Computed values

amorphous Ga-Zn oxide (Ga:Zn = 1:2), hydroxyl's O at an O vacancy holding two H (charge +2); LAK ΔSCF on r²SCAN geometries (remark: a learned potential made the glass; without the cell's charged background, about 0.2 eV higher per unit of positive charge; some sites include a lasting rearrangement of the glass); average O 1s binding energy shift of 7 sites with respect to the O average in the defect-free film: 1.69 eV; lowest O 1s core-level shift among 7 sites, relative to the mean O 1s binding energy of the defect-free film: 0.94 eV; O 1s core-level shift (CLS) from the mean O 1s BE of the defect-free film, maximum across 7 sites: 2.28 eV
monoclinic hafnium dioxide (space group P2_1/c), Sr-for-Hf substitution (Sr_Hf), charge -1, spin 1/2, about C1 symmetry, nucleus: Hf with 7 O at 2.03 to 2.28 Å, 3.89 Å from the atom with the most spin; PBEsol on HSE06 geometries (remark: this charge is never the stable one); site spin magnetisation (Voronoi-cell integration): 0.008 electrons
amorphous In-Ga-Zn oxide (In:Ga:Zn = 3:1:1), H atom (neighbours In at 1.83 Å (which has 5 O), In at 1.97 Å (4 O); nearest O at 2.79 and 2.79 Å) at an O vacancy holding one H (charge 0; as H on metal; the missing O was bonded to 3 In; nearest metals In at 2.0 Å, In at 2.1 Å, In at 2.1 Å, Ga at 3.5 Å and In at 3.8 Å); LAK on r²SCAN geometries (remark: not checked against measurements; a learned potential made the glass; it may ionize in a larger cell; this form is never the stable one in HSE06); Fermi contact term of the ¹H hyperfine interaction: 98 MHz; smallest-magnitude principal value of the ¹H hyperfine tensor: 95.0 MHz; ¹H hyperfine coupling tensor principal component (intermediate in magnitude): 96.0 MHz; principal value of A(¹H) with the largest magnitude: 103 MHz
gaseous B(SH)2, name: bis(sulfanyl)boron; binary-encounter-Bethe (BEB) theory on G0W0 levels//ωB97X-D3(BJ) (remark: not checked against measurements); total EI cross section (70 eV): 10.4 Å²; total EI cross section (100 eV): 9.72 Å²; total EI cross section (200 eV): 7.23 Å²; total EI cross section (500 eV): 4.03 Å²; total EI cross section (1000 eV): 2.39 Å²
hydrogen-passivated Si(100)-2×1 surface with one hydrogen atom on each dimer atom, etch step H(g) → H (on the site's neighbour Si), with the surface's Si-Si parted (the first reaction of H• near the Si-Si back bond of (*Si)2(*SiH)SiH; biaxially strained by +2%), 1.23 nm² cell; RPBE//r²SCAN+rVV10 (remark: not checked against measurements); E_rxn (product minus isolated reactants): -0.90 eV
wurtzite GaN (space group P63mc), F on N's site next to Fe on Ga's site, charge +1, spin 2, about Cs symmetry, nucleus: Ga with 4 N at 1.92 to 1.96 Å, 3.21 Å from the atom with the most spin, mean of 2 alike; r²SCAN on HSE06 geometries; ⁶⁹Ga quadrupole coupling constant: 5.64 MHz; site spin magnetisation (Voronoi-cell integration): 0.010 electrons
amorphous SiO2 with 4.1 OH/nm², band of the symmetric C-H stretch of CH2 bonded to C and N (the higher in wavenumber of 2 such; one mode per cell) at the reacting site before the step (O)2Hf(NEtMe)2* + H2O → (O)2Hf(NEtMe)(OH)* + HNEtMe (earlier: Hf(NEtMe)4 binds at O-H and loses NEtMe as HNEtMe, then the grafted group loses NEtMe as HNEtMe to another O-H), 1.5 nm² cell; PBEsol (remark: such values missed their lab check in r2SCAN+rVV10; one small patch, and a learned potential made the glass); ν̃_harm: 2899 cm-1
gallium antimonide (space group F-43m), Ga recoil, bonded to 4 Sb, 144-atom cell at 0 K, kicked about 3° off [110], 38° from pointing at a bonded neighbour, on a line that passes 0.2 Å from the Ga atom 4.3 Å ahead, one trajectory after a recoil of 8.29 eV; PBEsol on r²SCAN geometries (remark: not checked against measurements); total formation energy of the relaxed residual defects: 3.16 eV
step SiH4* → SiH3* + H* on Cp-precovered CoSi(100) (Co/Si termination, 1.9 Cp nm⁻²), 1.56 nm² cell; rev-vdW-DF2; length of the breaking Si-H bond in the transition state: 2.28 Å; magnitude of the imaginary vibrational wavenumber at the saddle point, slab kept rigid: 406 cm-1; net charge on the adsorbate at the saddle point (Bader partitioning): -0.14 e; ZPE correction to the forward barrier: -0.07 eV
vapor-phase ligand metathesis of NbCl5 with Ga(CH3)3 giving Nb(CH3)Cl4 and Ga(CH3)2Cl; collision theory for hard spheres 5 Å across (remark: not checked against measurements; no saddle was found, and the real rate may be far lower); decadic logarithm of an upper limit on the reaction rate constant in cm³ per molecule per second at 100 °C in the high-pressure limit: -9.6; decadic logarithm of an upper limit on the reaction rate constant in cm³ per molecule per second at 200 °C in the high-pressure limit: -9.6; decadic logarithm of an upper limit on the reaction rate constant in cm³ per molecule per second at 300 °C in the high-pressure limit: -9.5; decadic logarithm of an upper limit on the reaction rate constant in cm³ per molecule per second at 400 °C in the high-pressure limit: -9.5
uncovered (0001) face of ruthenium, C atom (in C2H6N; bonded to 3 H and N; one of 2 alike) of the adsorbed product of the step SiMe3(NMe2) → SiMe3* + NMe2*, coverage 0.99 per nm²; r²SCAN ΔSCF on r²SCAN+rVV10 geometries (remark: not checked against measurements; the product may have lower forms); core-level C 1s binding-energy shift (relative to C bonded to 3 H and N in gaseous SiMe3(NMe2), after adding the adsorbate-free surface's work function): -0.84 eV; initial-state term of the carbon 1s core-level shift (CLS) after adding the adsorbate-free surface's work function, taking carbon bonded to 3 H and N in an isolated (CH₃)₃SiN(CH₃)₂ molecule as zero: 1.89 eV
bare MgO(100), ordered monolayer of the carboxylic acid C5H10O2 (R-COOH → RCOO* + H*, R = butyl, H* on a surface anion), 3.25 molecules per nm², 2 per cell; optB88-vdW on rev-vdW-DF2 geometries (remark: this kind of calculation missed its lab check; such changes were mostly too negative); work function change upon coating (vacuum level shift, no band bending): 0.46 eV
titanium disilicide (space group Fddd), random substitution of silicon by sulfur, 2.9 per 100 lattice sites, or 4% of the Si sites, atoms at rest, averaged over directions; r²SCAN + Kubo-Greenwood on PBEsol geometries (remark: the extrapolation to zero broadening is over 20% unsure); electrical resistivity in the T → 0 limit: 15.7 μΩ cm; ratio of residual resistivity ρ_0 to defect content: 5.5 μΩ cm per % of sites
amorphous In-Zn-O with In:Zn = 2:1, O atom (bonded to 3 In and 1 Zn; to 3 In without the defect; 2.70 Å from the defect) at interstitial H (charge -1; as H on metal; nearest metals In at 2.0 Å, In at 2.1 Å, In at 2.8 Å, In at 3.0 Å and Zn at 3.0 Å); r2SCAN (remark: such values missed their lab check; a learned potential made the glass; usually not the lowest form at this charge; includes a lasting rearrangement of the glass); ¹⁷O quadrupole coupling C_Q (eQV_zz/h): 2.00 MHz; quadrupole asymmetry parameter η: 0.72
bixbyite indium sesquioxide (space group Ia-3), H-Zn pair (H_i–Zn_In), in its lowest form at each charge; HSE06 (remark: not checked against measurements); ε(+1/0) − E_v: 0.41 eV; ∂(ε(+1/0) − E_VBM)/∂P: -13 meV/GPa; pressure coefficient of E_C − ε(+1/0): 50 meV/GPa
low-density a-InGaZnO4 model with ρ = 5.53 g·cm⁻³, O atom (neighbours Ga at 1.85 Å (which has 4 O), Ga at 1.89 Å (4 O), Zn at 2.03 Å (4 O); 2.53 Å from the defect) at an O vacancy (charge +2; the missing O was bonded to 1 In, 1 Ga and 1 Zn; nearest metals Zn at 2.4 Å, In at 2.5 Å, Ga at 2.7 Å, Zn at 3.0 Å and In at 3.2 Å), 1 eV broadening, energy scale calibrated to ZnO's measured peak; r²SCAN with a full core hole (remark: such values missed their lab check; a learned potential made the glass); E_onset (O K-edge, σ = 0.25 Mb): 532.85 eV; intensity-weighted mean energy of the O K-edge absorption (528–548 eV): 538.34 eV; photon energy hν of the single maximum in the O K-edge photoabsorption cross-section: 534.9 eV
gallium(III) arsenide, Si-Si pair (Si_Ga–Si_As), charge 0, atom: Si with 1 Si at 2.34 Å and 3 As at 2.40 to 2.41 Å, part of the defect; r²SCAN ΔSCF (remark: such values missed their lab check; one k-point can split like atoms by about 0.3 eV; the frozen core may make Si's shifts 10 to 20% too large); Si 2p core-level binding energy shift relative to substitutional Si on the Ga site in charge state +1: -0.66 eV; initial-state component of the Si 2p XPS chemical shift, referenced to silicon substituting for gallium in the +1 charge state: -0.69 eV; core-hole screening contribution to the Si 2p binding-energy shift with respect to substitutional Si_Ga with charge +1: 0.03 eV
an O vacancy holding one H in amorphous In-Sn-Zn oxide (In:Sn:Zn = 1:1:1), Fermi level at the conduction band minimum, against ½O2 and ½H2; r2SCAN (remark: a learned potential made the glass; not checked against measurements; some of its traps are shallow in r2SCAN, and may ionise in a larger cell; at some sites another trap is over 1 eV lower); site-to-site standard deviation of the formation energy in charge state -1: 0.80 eV
Mo interstitial in a-Al2SiO5, charge 0, mean over cells; PBEsol on r²SCAN geometries (remark: not checked against measurements; a learned potential made the glass; an electronic state is unsure; may be too low, as a lower state was found; a lower path may be missing); migration barrier over 10 Å from the lowest-energy site: 2.25 eV
Zn interstitial in a-W64B20N16, relaxed from the largest voids, mean over sites; RPBE on r²SCAN geometries (remark: not checked against measurements; a learned potential made the glass); solution energy relative to bulk Zn: 1.22 eV
SiO2/Si0.75Ge0.25(110) system with the in-plane lattice parameter fixed to that of Si, O atom (bonded to 2 Si at 1.62 to 1.64 Å with an angle of 127°; 2.3 Å from the defect's centre; 2.3 Å into the amorphous SiO2 from the interface) at an O vacancy (charge 0; 0.6 Å into the amorphous SiO2 from the interface) in a stack; PBEsol ΔSCF on HSE06 geometries (remark: atoms' shifts narrowly missed their lab check; one small model of the interface); O 1s BE shift vs. the same atom without the defect: -0.20 eV; initial-state O 1s binding energy shift relative to the same atom in the defect-free structure: 0.16 eV; final-state contribution to the O 1s core-level shift relative to the same atom without the defect: -0.36 eV
gaseous Ru(MeCp)(dmpd), name: (2,4-dimethylpentadienyl)(methylcyclopentadienyl)ruthenium; binary-encounter-Bethe (BEB) theory on Hartree-Fock orbitals with an ωB97M-V threshold (remark: not checked against measurements); Maxwellian-averaged ionization rate coefficient at an electron temperature of 2 eV: 2.3e-15 m³/s; Maxwellian-averaged ionization rate coefficient at an electron temperature of 3 eV: 1.2e-14 m³/s; Maxwellian-averaged ionization rate coefficient at an electron temperature of 5 eV: 6.2e-14 m³/s
gas-phase reaction Y(OMe)3 + H2O → Y(OH)(OMe)2 + MeOH; PBE0-D3(BJ) (remark: not checked against measurements; the saddle lies below the separated products; the reactants first form a complex; the barrier from the reactants' complex may be much higher); activation entropy ΔS‡ at 298 K and 1 bar, elementary step, referenced to the isolated reactants: -140 J/(mol K)
(CH3)2NNH2* → N(CH3)2* + NH2* step on acac-precovered Ir(111) (3.1 acac nm⁻²), 1.61 nm² cell, acac: acetylacetonate; harmonic transition-state theory on RPBE//rev-vdW-DF2 (remark: the layer has a lower arrangement that the search missed; the layer rearranges into a higher form than its reference, and a lower one may exist; the search may have missed a lower arrangement of the layer; may be too fast, as any rise to the separated fragments isn't counted; the reactant is unbound in this method, so this means little); log10 of the forward rate coefficient in s⁻¹ at 200 °C: -12.5; log10 of the forward rate coefficient in s⁻¹ at 300 °C: -8.5; log10 of the forward rate coefficient in s⁻¹ at 400 °C: -5.7
gaseous W(CO)4(PH3), name: tetracarbonyl(phosphine)tungsten; G0W0@ωB97X-D3(BJ)//ωB97X-D3(BJ) (remark: not checked against measurements); binding energy of occupied level 1, counted from the highest, with levels of like energy grouped: 7.7 eV; binding energy of occupied level 2, counted from the highest, with levels of like energy grouped: 7.8 eV; binding energy of occupied level 3, counted from the highest, with levels of like energy grouped: 11.8 eV; binding energy of occupied level 4, counted from the highest, with levels of like energy grouped: 13.5 eV; binding energy of occupied level 5, counted from the highest, with levels of like energy grouped: 14.1 eV; binding energy of occupied level 6, counted from the highest, with levels of like energy grouped: 14.4 eV
cubic yttrium(III) oxide (space group Ia-3), N-Ge pair (N_O–Ge_Y), charge -1, spin 1/2, on the Y site with 6 O at a mean 2.28 Å, about C1 symmetry, nucleus: O with 1 Ge at 1.95 Å and 3 Y at 2.31 to 2.48 Å, 1.95 Å from the atom with the most spin; DD-PBE0 on HSE06 geometries (remark: this charge is never the stable one); isotropic ¹⁷O hyperfine constant A_iso: -80.0 MHz; ¹⁷O dipolar hyperfine coupling T (A∥ = a_iso + 2T): -15.3 MHz; ¹⁷O quadrupole coupling constant: -4.97 MHz; site spin magnetisation (Voronoi-cell integration): 0.102 electrons
gaseous AsMe2(OiPr), name: isopropoxydimethylarsine; ωB97M-V//ωB97X-D3(BJ) (remark: not checked against measurements); vertical ionization potential: 8.71 eV; adiabatic ionization potential: 7.99 eV
amorphous Ga-Zn-O with Ga:Zn = 2:1, Ga atom (neighbours O at 1.84, 1.87, 1.89 and 1.89 Å; nearest metal Ga at 3.14 Å; 2.99 Å from the defect) at an O vacancy holding one H (charge 0; as H on metal; the missing O was bonded to 2 Ga and 1 Zn; nearest metals Ga at 1.6 Å, Zn at 1.8 Å, Ga at 3.0 Å, Zn at 3.3 Å and Ga at 3.4 Å); LAK on r²SCAN geometries (remark: a learned potential made the glass; this form is never the stable one in HSE06); s contribution to the local spin moment in the PAW sphere: 0.004 electrons; spin-up minus spin-down p occupancy of the atom's PAW sphere: 0.005 electrons; on-site d spin population (PAW sphere): 0.002 electrons
a-InGaZnO (In:Ga:Zn = 2:3:1), Zn atom (bonded to 3 O; to 4 O without the defect; 2.85 Å from the defect) at an O vacancy holding one H (charge +1; as H on metal; the missing O was bonded to 2 Ga and 1 Zn; nearest metals Ga at 1.7 Å, Zn at 2.2 Å, Ga at 2.2 Å, Zn at 2.8 Å and Ga at 3.2 Å); LAK on r²SCAN geometries (remark: such values missed their lab check; a learned potential made the glass; includes a lasting rearrangement of the glass); ⁶⁷Zn quadrupolar coupling constant C_Q: 45.6 MHz
Rh(CO)2 on the (100) surface of rhodium; rev-vdW-DF2; d_min(Rh_ads-Rh_surf): 2.60 Å; smallest bond length between C of the adsorbate and Rh of the surface: 1.98 Å; intra-adsorbate Rh–C bond length: 2.03 Å; intra-adsorbate C–O bond length: 1.18 Å
Al2O3/GaN(0001), Ga atom (bonded to 3 N at 1.88 to 1.89 Å; 2.4 Å from the defect's centre; 1.2 Å into the GaN from the interface at the Ga face (0001) of GaN) at an O vacancy (charge +2; 1.1 Å into the amorphous Al2O3 from the interface at the Ga face (0001) of GaN) in a stack; HSE06 ΔSCF (remark: atoms' shifts narrowly missed their lab check; one small model of the interface; the glass has partly ordered; includes a wider rearrangement of the stack); Ga 2p BE shift vs. the same atom without the defect: 1.11 eV
titanium trialuminide (space group I4/mmm), D022 structure, in tension along [100], other stresses relaxed; r2SCAN; elastic strain energy per atom under a tensile strain of 13.1%: 125.8 meV per atom; elastic strain energy per atom under a tensile strain of 13.8%: 131.5 meV per atom; elastic strain energy per atom under a tensile strain of 15%: 140.1 meV per atom